Computed values

α-cristobalite SiO2(101) surface with 4.9 single silanol groups/nm², reaction O-SiH(NMe2)2* + OH → O-SiH(NMe2)(OH)* + NMe2 (ligand's substitution by a radical; following O-H* + SiH(NMe2)3 → O-SiH(NMe2)2* + HNMe2; the grafted Si is bonded to one O of the surface), 1.63 nm² cell by r²SCAN+rVV10 (remark: not checked against measurements; a higher saddle may lie on the way) → ETS relative to the separated reactants -1.83 eV, reverse barrier from the adsorbed products 0.45 eV, overall barrier Eb (biggest climb from any state to a downstream state, up to and including desorption) 0.73 eV
gas-phase addition Mo((CH3)3CN)2Cl2 + SiH4 → Mo((CH3)3CNH)((CH3)3CN)(SiH3)Cl2 by PBE0-D3(BJ)//ωB97X-D3(BJ) (remark: not checked against measurements) → enthalpy change from reactants to products at 298 K -18.3 kJ mol⁻¹
M-phase (P21/c) ZrO2 (001) film with 6 layers of metal ions and vacuum on both sides, 2×1 cell, bare, doped with 1 Sr for Zr and 1 O vacancy per 54 Å² cell, dopants in the middle layers by one-shot HSE06 on r²SCAN+rVV10 orbitals and geometries (remark: not checked against measurements; the doped film is only metastable; the k-mesh can miss a band edge) → ionization energy of the surface with the higher vacuum level 8.87 eV, surface ionization potential on the side where the vacuum level lies lower 8.28 eV, depth of the conduction band minimum below the higher of the two surface vacuum levels 3.91 eV, EA (lower-vacuum-level face) 3.32 eV, computed bandgap energy (counting any surface states) 4.96 eV
3C-GaP, O–vacancy defect pair (O_P–V_Ga), charge -1, spin 1/2, about C1 symmetry, nucleus: Ga with 4 P at 2.36 to 2.41 Å, 5.58 Å from the atom with the most spin by DFT-HSE06 → integrated spin magnetization in the atom's Voronoi volume 0.029 electrons, l = 0 projected spin population in the atom's PAW sphere 0.003 electrons, l = 1 component of the spin population in the atom's PAW sphere 0.018 electrons, integrated d spin density inside the atomic PAW sphere 0.006 electrons